Computed values

HSE run on m-zirconium(IV) oxide, strontium–carbon complex (Sr_Zr–C_O), in its lowest form at each charge (remark: not checked against measurements) finished: relaxation volume (charge -1, Fermi level at the valence band top) = 16.0 Å³, relaxation volume (charge -1, Fermi level at the conduction band bottom) = 16.6 Å³
HSE run on gallium monoarsenide, vacancy–magnesium complex (V_As–Mg_Ga), in its lowest form at each charge finished: relaxation volume (charge 0) = -8.1 Å³, slope of the formation energy with tensile biaxial strain in the (001) plane (charge 0, minimum over orientations) = 40 meV/%, slope of the formation energy with tensile biaxial strain in the (001) plane (charge 0, maximum over orientations) = 45 meV/%, slope of the formation energy with tensile strain under uniaxial stress along [110] (charge 0, minimum over orientations) = -8 meV/%, slope of the formation energy with tensile strain under uniaxial stress along [110] (charge 0, maximum over orientations) = 53 meV/%
HSE run on α-quartz SiO2 (P3221), S on O's site next to a vacancy of Si, in its lowest form at each charge (remark: not checked against measurements) finished: relaxation volume (charge +2, Fermi level at the valence band top) = -13.6 Å³, relaxation volume (charge +2, Fermi level at the conduction band bottom) = 20.0 Å³, slope of the formation energy with tensile biaxial strain in the (001) plane (charge +2, Fermi level at the valence band top) = 46 meV/%, slope of the formation energy with tensile strain under uniaxial stress along [100] (charge +2, Fermi level at the valence band top, minimum over orientations) = -10 meV/%, slope of the formation energy with tensile strain under uniaxial stress along [100] (charge +2, Fermi level at the valence band top, maximum over orientations) = 70 meV/%
r²SCAN run on wurtzite GaN (P63mc), Li on Ga's site next to Sn on Ga's site, in its lowest form at each charge (remark: the spin is unsure; not checked against measurements) finished: relaxation volume (charge +1, Fermi level at the valence band top) = 7.6 Å³, relaxation volume (charge +1, Fermi level at the conduction band bottom) = 13.3 Å³, slope of the formation energy with tensile biaxial strain in the (001) plane (charge +1, Fermi level at the valence band top) = -155 meV/%, slope of the formation energy with tensile strain under uniaxial stress along [100] (charge +1, Fermi level at the valence band top, minimum over orientations) = -55 meV/%, slope of the formation energy with tensile strain under uniaxial stress along [100] (charge +1, Fermi level at the valence band top, maximum over orientations) = -47 meV/%
r²SCAN run on wurtzite ZnO (P63mc), Ag on Zn's site next to Li on Zn's site, in its lowest form at each charge (remark: not checked against measurements) finished: relaxation volume (charge -1, Fermi level at the valence band top) = 1.6 Å³, relaxation volume (charge -1, Fermi level at the conduction band bottom) = 0.0 Å³, slope of the formation energy with tensile biaxial strain in the (001) plane (charge -1, Fermi level at the valence band top) = 12 meV/%, slope of the formation energy with tensile strain under uniaxial stress along [100] (charge -1, Fermi level at the valence band top, minimum over orientations) = 0 meV/%, slope of the formation energy with tensile strain under uniaxial stress along [100] (charge -1, Fermi level at the valence band top, maximum over orientations) = 5 meV/%